Task: estimate the GGA-PBE result for substitutional zinc on the copper site (Zn$_\text{Cu}$) in Cu$_{4}$PtY (F$\bar{4}$3m, no. 216) (substituted fraction x = 1/16).
Answer: density of states within about 0.4 eV of the Fermi level 0.479 states/eV per atom

Q: What does GGA-PBE give for PdNi3Si4 (Pm)?
A: The density of states within about 0.4 eV of the Fermi level is 0.288 states/eV per atom.